- TlBa$_2$O$_7$H$_7$ (space group C2/c, monoclinic), electrons in the conduction band: r2SCAN + spin-orbit coupling thermopower at 900 K for a doping level of 1e+18 cm⁻³ -557 μV K⁻¹, thermopower at 900 K for a doping level of 1e+19 cm⁻³ -360 μV K⁻¹, thermopower at 900 K for a doping level of 1e+20 cm⁻³ -175 μV K⁻¹
- BeZnS$_2$ (space group Pmc2$_1$, orthorhombic), electrons in the conduction band: r2SCAN + spin-orbit coupling thermopower at 900 K for a doping level of 1e+18 cm⁻³ -673 μV K⁻¹, thermopower at 900 K for a doping level of 1e+19 cm⁻³ -476 μV K⁻¹, thermopower at 900 K for a doping level of 1e+20 cm⁻³ -285 μV K⁻¹, thermopower at 900 K for a doping level of 1e+21 cm⁻³ -137 μV K⁻¹
- CaBiO3 (space group R3), holes: HSE06 + spin-orbit coupling thermopower at 900 K for a doping level of 1e+18 cm⁻³ 777 μV K⁻¹, thermopower at 900 K for a doping level of 1e+19 cm⁻³ 578 μV K⁻¹, thermopower at 900 K for a doping level of 1e+20 cm⁻³ 380 μV K⁻¹, thermopower at 900 K for a doping level of 1e+21 cm⁻³ 181 μV K⁻¹
- Ba2LaSbO6 (space group C2/m), electrons: HSE06 + spin-orbit coupling thermopower at 900 K for a doping level of 1e+18 cm⁻³ -644 μV K⁻¹, thermopower at 900 K for a doping level of 1e+19 cm⁻³ -447 μV K⁻¹, thermopower at 900 K for a doping level of 1e+20 cm⁻³ -259 μV K⁻¹, thermopower at 900 K for a doping level of 1e+21 cm⁻³ -109 μV K⁻¹